Computed values

| Compound | Space group | System | Theory | Remark | Result |
|---|---|---|---|---|---|
| H-passivated Si(110) with a single H bonded to every outermost Si atom | - | reaction Si-H* + PCl3 → Si-Cl* + PHCl2, 1.25 nm² supercell | HSE06-D3(BJ)//r²SCAN+rVV10 | not checked against measurements | adsorbed-product state energy with respect to the isolated reactants -1.00 eV; energy of the separated products relative to the separated reactants -0.66 eV; desorption energy E_des of the gas-phase product 0.34 eV |
| abstraction reaction SiH2Cl2 + O → SiHCl2 + OH in the gas phase | - | - | ωB97M-V//ωB97X-D3(BJ) | - | enthalpy of reaction at 298 K -43.9 kJ/mol; reaction free energy ΔG at 100 °C and 1 bar -55.9 kJ/mol; reaction free energy ΔG at 200 °C and 1 bar -59.2 kJ/mol; reaction free energy ΔG at 300 °C and 1 bar -62.5 kJ/mol; reaction free energy ΔG at 400 °C and 1 bar -65.7 kJ/mol |
| gas-phase dissociation BMeBr → BBr + CH3 | - | - | B2GP-PLYP-D3(BJ)//ωB97X-D3(BJ) | not checked against measurements | dissociation energy at 0 K 2.91 eV |
| CH3C(CH)CH(a) → CH3CCH(a) + CH(a) on the tungsten (110) surface | - | - | harmonic transition-state theory on optB88-vdW//rev-vdW-DF2 | the same calculation in rev-vdW-DF2 missed its lab check on barriers | 200 °C forward rate constant, log10(k/s⁻¹) 10.8; 300 °C forward rate constant, log10(k/s⁻¹) 11.2; 400 °C forward rate constant, log10(k/s⁻¹) 11.5; log10 of the reverse rate constant in s⁻¹ at 300 °C, per site at unit coverages -2.5 |
| MoO2Cl2 on clean GaN(10-10) | - | associative (non-dissociative) adsorption at 1.01 nm⁻² | ωB97M-V//r²SCAN+rVV10 | not checked against measurements; partly dissociated, with a bond stretched by over 18%; at best metastable, as a reacted form is lower in r2SCAN+rVV10 | binding energy to the surface (negative if bound) -3.06 eV |
| reaction of the F⁻ anion with GeH(SiH3)F–SiH3 (model compound for SiGe) that cleaves the Ge–Si linkage in water | - | 3 additional explicit H₂O, etchant at 1 mol L⁻¹, associative reaction path | PBE0-D3(BJ)/SMD//B3LYP-D4 | this method missed its lab check; no saddle was found, so a constrained structure stands in for it | Gibbs energy of the second transition state relative to the separated reactants (Ge-O forms and Ge-Si breaks, 25 °C) 147.7 kJ/mol |
| aqueous cleavage of the Ge-Ge bond of GeH3-GeH3 (a cluster model of germanium) by HF2⁻ | - | 3 additional explicit water molecules, 1 M etchant, direct pathway without adduct formation | LC-ωPBE-D3(BJ)/SMD//B3LYP-D4 | this method missed its lab check; no saddle was found, so a constrained structure stands in for it | ΔG(TS1) vs. separated reactants (Ge-F forms, Ge-Ge breaks, 25 °C) 165.0 kJ/mol |
| monoclinic ZrO2 | - | substitutional boron impurity at the zirconium site, 1E20 defects/cm3 of charge -1, B shifted off its lattice site (interstitial-like, adjacent vacancy), no phonon scattering by carriers, direction-averaged | r²SCAN + T-matrix and Boltzmann transport | this method missed its lab check on dopants that give free carriers; the defect's scattering is probably a little low; the host's anharmonic force constants fit less well than usual | lattice thermal conductivity κ_L at 200 K 11.6 W m⁻¹ K⁻¹; lattice thermal conductivity κ_L at 400 K 6.66 W m⁻¹ K⁻¹; lattice thermal conductivity κ_L at 600 K 4.88 W m⁻¹ K⁻¹ |
| initially bare α-Al2O3(0001), after adsorbing 7.3 HF per nm² | - | 1.37 nm² cell | r²SCAN+rVV10 | a rebuilt layer, which a real surface needn't reach; from a provisional projection | mean ICOHP in the starting surface of the aluminum–oxygen back bonds that remain intact, surface Al subsequently bonded to 1 added F -5.41 eV; mean ICOHP of the intact Al–O back bonds after modification, for surface Al bonded to 1 added F -5.32 eV |
| clean copper (111) surface | - | tetrakis(dimethylamido)hafnium adsorbed on a full inhibitor layer of acetic acid (bound by AcOH → C2H3O2* + ½ H2; 6.7 per nm²), less one molecule per cell,, 1.48 nm² supercell | r²SCAN+rVV10 | not checked against measurements | adsorption energy of the intact molecule, negative when bound -0.89 eV |
| an isolated pair of neutral Y and Xe atoms | - | lowest electronic state found, head-on collision, by centre-of-mass energy | scalar-relativistic ωB97M-V | not checked against measurements | minimum interatomic separation R_min in a collision at 1000 eV 0.707 Å; minimum interatomic separation R_min in a collision at 3000 eV 0.501 Å |
| 2H-MoSe2 | - | aluminum interstitial defect | r²SCAN+rVV10 with HSE06 band edges | a lower state may be missing | (2+/+) double donor level above the valence band 0.40 eV; (2+/+) double donor level below the conduction band 0.99 eV |
| β-ZrF4(100) decorated with a single ZrF4 unit | - | reaction Zr* + 4 F* + 2 Ga(NMe2)3(g) → ZrF2(NMe2)2(g) + 2 GaF(NMe2)2(g) at the added Zr atom (originally bonded to 6 F), 1.54 nm² surface cell | ωB97M-V//r²SCAN+rVV10 | r2SCAN+rVV10 missed its lab check on which materials etch | total reaction energy per atom removed 2.99 eV |
| a 5-atom Co cluster on Ta(110) | - | unreacted with the surface | r²SCAN+rVV10 | this method missed its lab check; its magnetic state differs between methods | energy of the heaped or upright form less the flat-lying form 1.03 eV |
| the aqueous cleavage of the Ge-Si bond of Ge(SiH3)(OH)2-SiH3 (a cluster model of SiGe) by water (helped by H3PO4) | - | 3 further explicit waters, etchant at 1 mol/L, direct path with no adduct | ωB97M-V/C-PCM//B3LYP-D4 | this method missed its lab check; a lower path may exist; ωB97M-V's barriers for Ge and SiGe are far above those from measured etch rates | activation free energy at 25 °C (largest rise from the reactants or any earlier minimum) 193.2 kJ/mol; common logarithm of the transition-state theory (TST) rate per bond per second in 1 molar etchant at 25 °C -21.1 |
| InGaZnO4 | P2/m | zinc vacancy paired with a hydrogen interstitial defect, ordered cation arrangement, net magnetization 1 μB (q = +2), 0 μB (q = +1) | HSE06 + one-dimensional multiphonon theory | depends on where the coupling is taken; such values missed their lab check badly, and real capture can be far faster | hole capture cross-section σ_p at room temperature via direct multiphonon emission, defect charge q = +1 before capture 5.3e-19 cm²; hole capture cross-section σ_p at 150 K via direct multiphonon emission, defect charge q = +1 before capture 1.3e-20 cm²; hole capture cross-section σ_p at 450 K via direct multiphonon emission, defect charge q = +1 before capture 3.1e-18 cm²; direct multiphonon hole capture coefficient at room temperature for the defect in charge state +1 4.3e-12 cm³/s; thermal activation energy of σ_p near 300 K, hole capture by the defect in charge state +1 0.13 eV |
| β-Si3N4(0001) with 6.0 OH and 6.0 NH per nm² | - | reaction O-[C4H12NSi]* + Ru(EtCp)2 → O-Ru(EtCp)* + [C4H12NSi]EtCp (Ru(EtCp)2 = bis(ethylcyclopentadienyl)ruthenium) at a full inhibitor layer of bis(dimethylamino)dimethylsilane (bound by SiMe2(NMe2)2 + H* → SiC4H12N* + C2H7N; 2.0 per nm²), less one molecule per cell,, 1.50 nm² cell | optB88-vdW//r²SCAN+rVV10 | not checked against measurements; from a constrained structure, not a true saddle; the slab has a lower form | transition-state energy referenced to the reactants at infinite separation 4.77 eV; energy barrier with respect to the adsorbed state 6.19 eV |
| asymmetric 35.4° grain boundary (1 -4 1)/(-11 -4 5) (Σ27) in CsCl-type IrAl | - | - | r²SCAN + Landauer transport | this method missed its lab check on pure metals' clean boundaries; may not be converged | resistance-area product 8.13 fΩ m²; mean reflection coefficient for electrons arriving from the (1 -4 1) grain 71.7 %; mean reflection coefficient for electrons arriving from the (-11 -4 5) grain 71.8 %; Landauer conductance per unit cross-sectional area 0.08825 ×10¹⁵ S/m² |
| homoepitaxial Ru adatom layer on Ru(0001) | - | surface cell area 1.02 nm² | rev-vdW-DF2 | lies above a mixture of thinner and denser layers in rev-vdW-DF2 | work function Φ at 3.9 nm⁻² 4.66 eV; q_Bader per adsorbate (average, 3.9 nm⁻²) -0.03 e; work function Φ at 5.9 nm⁻² 4.64 eV; q_Bader per adsorbate (average, 5.9 nm⁻²) -0.05 e; work function Φ at 7.9 nm⁻² 4.78 eV; q_Bader per adsorbate (average, 7.9 nm⁻²) -0.04 e |
| wurtzite ZnO | P6_3mc | substitutional copper impurity at the zinc site paired with the zinc vacancy, charge -1, spin 1, about Cs symmetry, nucleus: O with 1 Cu at 1.82 Å and 2 Zn at 1.94 Å, 1.82 Å from the atom with the most spin | HSE06 | - | smallest-magnitude principal value of the ¹⁷O hyperfine tensor 6.27 MHz; ¹⁷O principal hyperfine coupling constant (middle by magnitude) 15.7 MHz; ¹⁷O principal hyperfine coupling constant (largest in magnitude) -76.1 MHz; core-polarisation term of the isotropic ¹⁷O HFCC 29.4 MHz |
| the hcp Ru(0001) / about 5 Å of melt-quenched TaN / hcp Ru(0001) junction | - | the lowest in energy of 3 small samples, listed from the bottom up, close-packed rows parallel | PBEsol + Landauer transport | the same calculation in r2SCAN missed its lab check on sharp joins of pure metals; a learned potential made the glass | resistance-area product 2.35 fΩ m²; mean electron reflection probability 79.8 %; Landauer conductance per unit cross-sectional area 0.3397 ×10¹⁵ S/m² |
| lanthanum-doped wurtzite Al0.75Sc0.25N (16.7% of cation sites) | - | (0001) film, equibiaxial strain +1%, one SQS realization (Al28Sc12La8N48), single polarization domain | PBEsol | not checked against measurements | piezoelectric coefficient e33 2.45 C/m²; piezoelectric coefficient e31 -0.66 C/m²; piezoelectric coefficient e15 -0.49 C/m²; substrate-clamped piezoelectric coefficient (e31,f) -2.19 C/m² |
| zinc-blende GaAs | F-43m | substitutional silicon impurity at the arsenic site, charge -1, atom: Ga with 1 Si at 2.37 Å and 3 As at 2.47 Å, 2.4 Å from the defect | r²SCAN | - | ground-state partial charge on gallium from Bader analysis 0.49 e; defect-induced change in the Bader charge on gallium -0.18 e |
| amorphous SiO2 with a surface OH density of 4.1 nm⁻² | - | C atom (in a molecule with no bond to the surface; bonded to H and 2 C; one of 5 alike) of intact adsorbed aniline, θ = 0.69 nm⁻² | r²SCAN+rVV10 | one small patch, and a learned potential made the glass; the surface is metastable, as it has a lower form | r(C-H) 1.08 Å; d_C-C 1.39 Å; height above the topmost non-hydrogen atom of the adsorbate-free surface -0.6 Å |